## formation of cyclo[C(CHCH)CHCHCHCH]* and H* from cyclo[C(CHCH2)CHCHCHCH]* on the Rh(111) facet
RPBE//rev-vdW-DF2 results
barrier height from the adsorbed reactant to the transition state: 0.66 eV

## SiCl3CH3(ads) → CH3(ads) + SiCl3(ads) on Mo(110)
r²SCAN+rVV10//rev-vdW-DF2 results
remark: the same calculation in rev-vdW-DF2 missed its lab check; the path may rise further; only an estimate, as no saddle converged; further bonds break past the saddle
barrier height from the adsorbed reactant to the transition state: 0.12 eV
energy of the activated complex relative to the reactant in the gas phase: -0.68 eV

## reaction TaHCp2* → TaCp2* + H* on Si-terminated TaSi2(10-12)
RPBE//rev-vdW-DF2 results
remark: the barrier may be too low, as DFT didn't follow the whole path; the barrier may be far too high, as the path may not begin at the reactant's lowest pose
barrier height from the adsorbed reactant to the transition state: 1.35 eV

## the reaction N2H4* → 2 NH2* on Ru(0001) precovered with 2.5 acac per nm², 1.59 nm² cell, acac: acetylacetonate
r²SCAN+rVV10//rev-vdW-DF2 results
remark: the same calculation in rev-vdW-DF2 missed its lab check on clean surfaces' barriers
barrier height from the adsorbed reactant to the transition state: 0.77 eV
E_a,rev (from separately adsorbed products): 2.18 eV

## the reaction Al(CH3CH(CH2)CH3)(EtCp)* → Al(CH3CH(CH2)CH3)* + (EtCp)* on Al/Ir-terminated IrAl(110)
RPBE//rev-vdW-DF2 results
barrier height from the adsorbed reactant to the transition state: 0.12 eV

## the reaction SiHI* → SiI* + H* on Si-terminated C54-TiSi2(111)
r²SCAN+rVV10//rev-vdW-DF2 results
remark: the same calculation in rev-vdW-DF2 missed its lab check
barrier height from the adsorbed reactant to the transition state: 0.53 eV

## process Mo(NH3)Br3(a) → Mo(HBr)(NH2)Br2(a) on a β-Mo2N(001) slab terminated by Mo/N
rev-vdW-DF2 results
remark: this method missed its lab check; the barrier may be far too high, as the path may not begin at the reactant's lowest pose; only an estimate, as no saddle converged
barrier height from the adsorbed reactant to the transition state: 1.48 eV

## C6H6* → cyclo[CCHCHCHCHCH]* + H* on the Cu(111) surface
rev-vdW-DF2 results
remark: this method missed its lab check
barrier height from the adsorbed reactant to the transition state: 1.58 eV
energy of the activated complex relative to the reactant in the gas phase: 1.01 eV

## dissociation of surface-bound cyclo[CCHCHCHCH] into cyclo[CCCHCHCH]* and H* on Mo3Si(110) terminated by Si
r²SCAN+rVV10//rev-vdW-DF2 results
remark: the same calculation in rev-vdW-DF2 missed its lab check
barrier height from the adsorbed reactant to the transition state: 1.04 eV

## the reaction CH2OH* → HCHO* + H* on Co(0001)
rev-vdW-DF2 results
remark: this method missed its lab check
barrier height from the adsorbed reactant to the transition state: 0.64 eV

## BH2N(CH3)2* → BHN(CH3)2* + H* on W(110)
optB88-vdW//rev-vdW-DF2 results
remark: the same calculation in rev-vdW-DF2 missed its lab check
barrier height from the adsorbed reactant to the transition state: 0.45 eV
energy of the activated complex relative to the reactant in the gas phase: -2.13 eV

## the reaction Mo(cyclo[CCHCHCHCHCH])(C6H6)* → Mo(C6H6)* + cyclo[CCHCHCHCHCH]* on Si-terminated tetragonal MoSi2(112)
rev-vdW-DF2 results
remark: this method missed its lab check; the path may rise further; only an estimate, as no saddle converged
barrier height from the adsorbed reactant to the transition state: 0.69 eV

## elementary step Al(CH3)2ClI* + * → Al(CH3)2Cl* + I* on Al3Ta(110) with Al termination
RPBE//rev-vdW-DF2 results
remark: an earlier saddle may be higher; only an estimate, as no saddle converged
barrier height from the adsorbed reactant to the transition state: 0.39 eV

## surface step CH3C(CH2)CCH(ads) → CH2C(CH2)CCH(ads) + H(ads) on CsCl-structured RuSi(110) with mixed Ru/Si termination
optB88-vdW//rev-vdW-DF2 results
remark: the same calculation in rev-vdW-DF2 missed its lab check
barrier height from the adsorbed reactant to the transition state: 1.34 eV
energy of the activated complex relative to the reactant in the gas phase: -1.01 eV

## the reaction SiHI2* → SiHI* + I* on Si-terminated ZrSi2(021) (axes c < a < b)
optB88-vdW//rev-vdW-DF2 results
remark: the same calculation in rev-vdW-DF2 missed its lab check
barrier height from the adsorbed reactant to the transition state: 0.09 eV

## bond-breaking step that turns adsorbed Ti(NH3)I4 into adsorbed Ti(NH3)I3 plus iodine adatom on N/Ti-terminated TiN(100)
RPBE//rev-vdW-DF2 results
barrier height from the adsorbed reactant to the transition state: 0.44 eV

## elementary step NH* → H* + N* on the Si-terminated (011) facet of PtSi (indexed in the cell with b < a < c)
r²SCAN+rVV10//rev-vdW-DF2 results
remark: the same calculation in rev-vdW-DF2 missed its lab check; the surface itself rearranges
barrier height from the adsorbed reactant to the transition state: 2.02 eV

## reaction IrO* → Ir* + O* on Ir(111) precovered with 7.8 O per nm², 1.03 nm² surface supercell
rev-vdW-DF2 results
remark: this method missed its lab check on clean surfaces' barriers
barrier height from the adsorbed reactant to the transition state: 2.42 eV
ΔE_a,app (covered − clean), with gas-phase reference states: 1.92 eV

## elementary step SiH2Cl2* + * → SiHCl2* + H* on CoSi2(111) with Si termination
RPBE//rev-vdW-DF2 results
remark: the saddle is mainly another motion than the bond's breaking; the reactant is unbound in this method, so this means little
barrier height from the adsorbed reactant to the transition state: 0.36 eV

## decomposition of adsorbed SiI3N(C(CH3)(NCH3))(CH3) to adsorbed SiI2N(C(CH3)(NCH3))(CH3) and an adsorbed iodine atom on the silicon-terminated (111) surface of NiSi2
RPBE//rev-vdW-DF2 results
remark: a lower, chelated state may have been missed; the reactant is unbound in this method, so this means little
barrier height from the adsorbed reactant to the transition state: 0.02 eV

## the reaction AlCpCl2* → AlCpCl* + Cl* on Al-terminated Al3Ti(110)
r²SCAN+rVV10//rev-vdW-DF2 results
remark: the same calculation in rev-vdW-DF2 missed its lab check
barrier height from the adsorbed reactant to the transition state: 0.20 eV
energy of the activated complex relative to the reactant in the gas phase: -1.94 eV

## elementary step CH3C(CH3)C(CH3)CH3* + * → CH3C(CH2)C(CH3)CH3* + H* on RuAl(100) with Al termination
optB88-vdW//rev-vdW-DF2 results
remark: the same calculation in rev-vdW-DF2 missed its lab check
barrier height from the adsorbed reactant to the transition state: 0.98 eV
energy of the activated complex relative to the reactant in the gas phase: 0.21 eV

## reaction W(N(CH3)2)2* → W(CH3NCH2)(N(CH3)2)* + H* on Si-terminated tetragonal WSi2(112)
optB88-vdW//rev-vdW-DF2 results
remark: the same calculation in rev-vdW-DF2 missed its lab check
barrier height from the adsorbed reactant to the transition state: 0.87 eV

## elementary step Nb(CH3)2* + * → Nb(CH2)(CH3)* + H* on NbSi2(10-12) with Si termination
RPBE//rev-vdW-DF2 results
remark: a bond is so stretched that an adsorbate may be little more than its pieces
barrier height from the adsorbed reactant to the transition state: 0.93 eV

## reaction cyclo[CH(SiCl2)CHCHCHCH]* → cyclo[CH(SiCl)CHCHCHCH]* + Cl* on Si-terminated TiSi(210) (axes b < c < a)
RPBE//rev-vdW-DF2 results
barrier height from the adsorbed reactant to the transition state: 0.09 eV

## surface reaction SiH2Cl* → SiH2* + Cl* on the Ni-terminated δ-Ni2Si(100) surface (axes b < a < c)
optB88-vdW//rev-vdW-DF2 results
remark: the same calculation in rev-vdW-DF2 missed its lab check
barrier height from the adsorbed reactant to the transition state: 0.41 eV

## CHCHC* + CHC* formation from CHCCHCHC* on the (10-11) plane of ε-TaN with a terminating N layer
r²SCAN+rVV10//rev-vdW-DF2 results
remark: the same calculation in rev-vdW-DF2 missed its lab check; the barrier may be far too high, as the path may not begin at the reactant's lowest pose
barrier height from the adsorbed reactant to the transition state: 1.29 eV